calcium hypophosphite (No. 15) by r2SCAN+rVV10 and r2SCAN -> wavenumber of the most intense infrared band 1181 cm-1, maximum IR mode intensity 1308 km/mol, sum of IR intensities 4372 km/mol, highest longitudinal-optic (LO) polar mode frequency 2424 cm-1
orthorhombic sodium tantalum oxide (No. 62) by r2SCAN -> wavenumber of the most intense infrared band 81 cm-1, maximum IR mode intensity 1600 km/mol, sum of IR intensities 8988 km/mol, highest longitudinal-optic (LO) polar mode frequency 843 cm-1
Lu2MnSe4 (Fd-3m) by r2SCAN+rVV10 and PBEsol+U -> wavenumber of the most intense infrared band 135 cm-1, maximum IR mode intensity 915 km/mol, sum of IR intensities 1654 km/mol, highest longitudinal-optic (LO) polar mode frequency 237 cm-1
rock-salt CsF (Fm-3m) by r2SCAN -> wavenumber of the most intense infrared band 124 cm-1, maximum IR mode intensity 302 km/mol, sum of IR intensities 302 km/mol, highest longitudinal-optic (LO) polar mode frequency 238 cm-1 [experiment: zone-centre LO phonon = 245 cm⁻¹ (rock salt)]
HZO (No. 4) by r2SCAN -> wavenumber of the most intense infrared band 394 cm-1, maximum IR mode intensity 1193 km/mol, sum of IR intensities 6882 km/mol, highest longitudinal-optic (LO) polar mode frequency 790 cm-1
GaAl2(PO4)3 (No. 5) by r2SCAN -> wavenumber of the most intense infrared band 1099 cm-1, maximum IR mode intensity 1812 km/mol, sum of IR intensities 13214 km/mol, highest longitudinal-optic (LO) polar mode frequency 1240 cm-1
strontium selenite (No. 14) by r2SCAN -> wavenumber of the most intense infrared band 740 cm-1, maximum IR mode intensity 660 km/mol, sum of IR intensities 2391 km/mol, highest longitudinal-optic (LO) polar mode frequency 857 cm-1
half-Heusler TbNiSb (F-43m) by r2SCAN -> wavenumber of the most intense infrared band 172 cm-1, maximum IR mode intensity 330 km/mol, sum of IR intensities 331 km/mol, highest longitudinal-optic (LO) polar mode frequency 186 cm-1
SrMoF6 (No. 148) by r2SCAN+U and HSE06 -> wavenumber of the most intense infrared band 507 cm-1, maximum IR mode intensity 1272 km/mol, sum of IR intensities 2472 km/mol, highest longitudinal-optic (LO) polar mode frequency 648 cm-1
Bi12CoO20 (No. 197) by r2SCAN+U and HSE06 -> wavenumber of the most intense infrared band 305 cm-1, maximum IR mode intensity 5693 km/mol, sum of IR intensities 34719 km/mol, highest longitudinal-optic (LO) polar mode frequency 639 cm-1
Ba2HfSeS3 (No. 71) by r2SCAN+rVV10 and r2SCAN -> wavenumber of the most intense infrared band 355 cm-1, maximum IR mode intensity 1052 km/mol, sum of IR intensities 4566 km/mol, highest longitudinal-optic (LO) polar mode frequency 420 cm-1
AgSnF5 (No. 15) by r2SCAN -> wavenumber of the most intense infrared band 606 cm-1, maximum IR mode intensity 298 km/mol, sum of IR intensities 1409 km/mol, highest longitudinal-optic (LO) polar mode frequency 652 cm-1
Mn2VO5 (No. 15) by r2SCAN+U and HSE06 -> wavenumber of the most intense infrared band 766 cm-1, maximum IR mode intensity 2173 km/mol, sum of IR intensities 9422 km/mol, highest longitudinal-optic (LO) polar mode frequency 932 cm-1
NaMnSi2O6 pyroxene by r2SCAN+U and HSE06 -> wavenumber of the most intense infrared band 982 cm-1, maximum IR mode intensity 1781 km/mol, sum of IR intensities 8447 km/mol, highest longitudinal-optic (LO) polar mode frequency 1152 cm-1
NaSr3BiO6 (No. 167) by r2SCAN -> wavenumber of the most intense infrared band 523 cm-1, maximum IR mode intensity 1016 km/mol, sum of IR intensities 6236 km/mol, highest longitudinal-optic (LO) polar mode frequency 594 cm-1
calcium gallogermanate (No. 5) by r2SCAN -> wavenumber of the most intense infrared band 655 cm-1, maximum IR mode intensity 911 km/mol, sum of IR intensities 13956 km/mol, highest longitudinal-optic (LO) polar mode frequency 854 cm-1